At the B2GP-PLYP-D3(BJ)//ωB97X-D3(BJ) level, O atom loss on electron ionization of gas-phase Ge(O)H2 (giving the loosely bound complex GeH2⁺ and 2e⁻) (remark: not checked against measurements) shows a reaction threshold energy from thermochemistry at 0 K of 13.36 eV.

At the scalar-relativistic Hartree-Fock level, a single gas-phase pair of neutral Be and Mg atoms (state: lowest found, energy reference: free atoms) (remark: not checked against measurements) shows an energy relative to the separated atoms at R = 2 Å of 1.624 eV, an energy relative to the separated atoms at R = 2.2 Å of 0.771 eV, an energy relative to the separated atoms at R = 2.4 Å of 0.337 eV and an energy relative to the separated atoms at R = 2.6 Å of 0.147 eV.

According to RPBE, the Si vacancy on Ni/Si-terminated fluorite NiSi2(110) (unreconstructed surface) (remark: not checked against measurements; which defect holds an off-stoichiometry is unsure; this ideal face wouldn't be stable in equilibrium) has an E_f^eff at 300 °C (relative to stoichiometric bulk) of 0.88 eV.

According to transition-state theory on PBEsol, a single Ni adatom on Si(111), with one H on each top Si atom (remark: the same calculation in r2SCAN+rVV10 missed its lab check on barriers; the adatom is metastable, as it's lower once it enters or rearranges the surface; it lies within the top layers, so is no ordinary adatom; the prefactor is assumed, and may be tenfold off; only a scale, as the barrier is under 3 kT) has an adatom hop rate per path along the easy diffusion direction at 100 °C of 6.3e+11 s⁻¹, an adatom hop rate per path along the easy diffusion direction at 250 °C of 1.8e+12 s⁻¹ and an adatom hop rate per path along the easy diffusion direction at 400 °C of 3.5e+12 s⁻¹.

At the transition-state theory with Eckart tunneling on r2SCAN-D4//ωB97X-D3(BJ) level, the ligand-exchange pathway from SiCl(CH3)3 + Zn(C2H5)2 to Si(CH2CH3)(CH3)3 + Zn(C2H5)Cl in the gas phase (remark: not checked against measurements) shows a log10 k at 100 °C (high-pressure limit, k in cm³ molecule⁻¹ s⁻¹) of -33.2, a log10 k at 200 °C (high-pressure limit, k in cm³ molecule⁻¹ s⁻¹) of -29.5, a log10 k at 300 °C (high-pressure limit, k in cm³ molecule⁻¹ s⁻¹) of -27.1 and a log10 k at 400 °C (high-pressure limit, k in cm³ molecule⁻¹ s⁻¹) of -25.4.

At the PBEsol ΔSCF on r2SCAN+rVV10 geometries level, a Mo atom (in ClMoO2; bonded to 2 O and Cl, and to N of the surface) of the adsorbed product of the step N-H* + MoO2Cl2 → N-MoO2Cl* + HCl on NH-terminated TiN(111) (1 ML of NH on the sites of the next N layer) (adsorbed at an areal density of 1.08/nm²) (remark: not checked against measurements; an idealized termination; the product may have lower forms; less sure for a transition metal in a compound) shows a binding-energy shift ΔE_B of the Mo 3d5/2 level from that of Mo bound to 2 O and 2 Cl in gaseous MoO2Cl2 after addition of the adsorbate-free surface's work function φ of -6.33 eV.

At the transition-state theory on r2SCAN+rVV10 level, bis(cyclopentadienyl)dihydridomolybdenum adsorbed on a full inhibitor layer of acetic acid (bound by AcOH → C2H3O* + O* + ½ H2; 3.9 per nm²), less one molecule per cell, on clean Mo(110) surface (10 Pa gas pressure, 1.54 nm² cell) (remark: not checked against measurements; with estimated vibrations) shows a log10(equilibrium coverage) of the molecularly adsorbed species at 250 °C, as a fraction of sites and with reactions neglected of -1.2.

According to RPBE on r2SCAN+rVV10 geometries, lone Y atom on a substrate-free pristine InSe single layer (remark: the same calculation in r2SCAN+rVV10 missed its lab check; may not be converged; a lower state that displaces an atom of the sheet isn't counted) has an E_ads at the most favorable site, referenced to the isolated atom, positive for binding of 3.81 eV.